Calculated properties

Within rev-vdW-DF2, the reaction Mo(C6H6)2* → Mo(cyclo[CCHCHCHCHCH])(C6H6)* + H* on Mo(321) precovered with 10.8 O per nm² (A = 1.67 nm²) (remark: this method missed its lab check on clean surfaces' barriers; the clean surface was searched harder than the layer; it binds differently on the clean surface) is found to have a change in apparent activation energy relative to the clean surface, both measured from the gas phase of 4.21 eV.

the reaction Al(CH3CH(CH2)CH3)3* → Al(CH3CH(CH2)CH3)2* + CH3CH(CH2)CH3* on Al/Ni-terminated NiAl(110) precovered with 3.0 (EtCp) per nm² (A = 1.64 nm²) was studied in rev-vdW-DF2 (remark: this method missed its lab check on clean surfaces' barriers; only an estimate, as no saddle converged; it binds differently on the clean surface), where its change in apparent activation energy relative to the clean surface, both measured from the gas phase equals 3.11 eV.

Within r2SCAN+rVV10//rev-vdW-DF2, the reaction AlI3* → AlI2* + I* on Al-terminated θ-CuAl2(001) precovered with 15.7 Al per nm² (A = 1.46 nm²) (remark: the same calculation in rev-vdW-DF2 missed its lab check on clean surfaces' barriers; the clean surface's value is doubtful) is found to have a change in apparent activation energy relative to the clean surface, both measured from the gas phase of 0.00 eV.

Within r2SCAN+rVV10//rev-vdW-DF2, the reaction RuCl2(CO)3* + B* → RuCl(CO)3* + BCl* on Ru(0001) precovered with 23.9 B per nm² (1.59 nm² cell) (remark: the same calculation in rev-vdW-DF2 missed its lab check on clean surfaces' barriers; the barrier may be too high, as the path starts above the reactants' lowest state; the surface itself rearranges; the layer rearranges into a higher form than its reference, and a lower one may exist; the search may have missed a lower arrangement of the layer; the clean surface's cell may differ in width) is found to have a change in apparent activation energy relative to the clean surface, both measured from the gas phase of 3.76 eV.